At the PBE0-D3(BJ) level, gaseous Sb(OEt)3 shows a shortest center-to-ligand Sb-O distance of 1.936 Å, a longest Sb-O bond length, centre to ligand of 1.960 Å, an IAO charge on the central Sb of 1.45 e and a Bader charge of the central Sb atom of 1.91 e. At the ωB97X-D3(BJ) level, gaseous Sb(OMe)3⁺ (doublet, cation of: trimethoxoantimony) shows a distance from the Sb centre to the nearest ligand O atom of 1.883 Å, a longest Sb–O distance from the central atom to a ligand of 2.264 Å, a minimum bond angle θ(O–Sb–O) of 86 degrees and a largest O–Sb–O bond angle of 97 degrees. At the PBE0-D3(BJ) level, gaseous Sb(OH)3 shows a shortest center-to-ligand Sb-O distance of 1.947 Å, a longest Sb-O bond length, centre to ligand of 1.962 Å, an IAO charge on the central Sb of 1.48 e and a Bader charge of the central Sb atom of 1.92 e. At the ωB97X-D3(BJ) level, gaseous Sb(OH)2⁺ (singlet, cation of: dihydroxoantimony) shows a distance from the Sb centre to the nearest ligand O atom of 1.867 Å, a longest Sb–O distance from the central atom to a ligand of 1.883 Å and a θ_O-Sb-O of 95 degrees.